First-principles data

reaction Ir(Me-amd)(CO)2* + O* → Ir(CH3NC(CH3)NCH2)(CO)2* + OH* on Ir(111) precovered with 7.4 O per nm², 1.61 nm² cell, Me-amd: N,N'-dimethylacetamidinate / harmonic transition-state theory on RPBE//rev-vdW-DF2 (remark: may be too fast, as any rise to the separated fragments isn't counted) / log10 of the forward rate coefficient in s⁻¹ per surface site at 200 °C, for unit coverages of the reactants 10.6 / log10 of the forward rate coefficient in s⁻¹ per surface site at 300 °C, for unit coverages of the reactants 11.3 / log10 of the forward rate coefficient in s⁻¹ per surface site at 400 °C, for unit coverages of the reactants 11.9
dissociation of adsorbed NH into adsorbed H and N on Rh(100) / harmonic transition-state theory on r²SCAN+rVV10//rev-vdW-DF2 (remark: the same calculation in rev-vdW-DF2 missed its lab check on barriers) / log10 k_fwd (s⁻¹) at 200 °C -0.4 / log10 k_fwd (s⁻¹) at 300 °C 2.0 / log10 k_fwd (s⁻¹) at 400 °C 3.8 / log10 of the reverse rate constant in s⁻¹ at 300 °C, per site at unit coverages 2.0